DFT results

| crystal | symmetry | case | measured | functional | result |
|---|---|---|---|---|---|
| ScCl3 | P63/mcm | - | - | r2SCAN | theoretical lowest direct bandgap 3.06 eV |
| KBaI$_3$ | R3c | - | - | r2SCAN+rVV10 | ΔE$_f$ -1.86 eV/atom |
| Ca$_2$Al$_7$Si | P4mm | - | - | r2SCAN, from the optical spectrum | free-carrier plasma frequency ω$_p$ 4.76 eV |
| CaCl | P4/nmm | - | - | r2SCAN | net magnetization 0.00 μB per atom |
| Cd$_2$PbP$_2$ | P$\bar{3}$m1 | - | - | r2SCAN | crystallographic density D$_x$ 6.94 g cm⁻³; formation energy ΔE$_{cp}$ relative to the most competing phases 21 meV per atom; cohesive energy 2.46 eV/atom |
| Pb$_5$Po$_3$Se$_2$ | R$\bar{3}$m | - | - | derived from perturbation theory for the dielectric response (r2SCAN) | maximum principal refractive index n$_{max}$ 5.19; average Pb BEC 5.82 e |
| ThSe | P63/mmc | - | ThSe (NaCl type, Fm-3m): density = 10.18 g/cm³ (X-ray density, X-ray diffraction) | r2SCAN | crystallographic density D$_x$ 9.76 g cm⁻³; formation energy ΔE$_{cp}$ relative to the most competing phases 55 meV per atom; cohesive energy 5.90 eV/atom; density of states at the Fermi level 0.71 per eV per atom |
| MgZr$_3$N | Pm$\bar{3}$m | - | - | phonons alone in PBEsol, at 300 K | 300 K mean free path of conduction electrons 6.1 nm |
| Sr2UN3F | P21/c | no spin | - | r2SCAN | volume per atom 17.4 Å³/atom |
| NaLiSr2H6 | Fm-3m | - | - | HSE06 | theoretical lowest direct bandgap 2.69 eV |
| Li$_2$CdGe | F$\bar{4}$3m | - | - | r2SCAN | ΔE$_f$ -0.33 eV/atom |
| Ho$_3$Ru$_2$Ge$_3$ | Cmcm | - | - | r2SCAN+rVV10 | transport spin polarization (negative if minority spins dominate) 0.0 %; root-mean-square band velocity at E$_F$ 3.07 10⁵ m/s; smallest unscreened plasma frequency for any polarisation direction 1.84 eV; ρ$_{0λ}$ 32.9 10⁻¹⁶ Ω m²; ρ$_{0λ}$ along the optimal transport axis 22.1 10⁻¹⁶ Ω m²; ρλ figure of merit along the least favorable axis 44.5 10⁻¹⁶ Ω m² |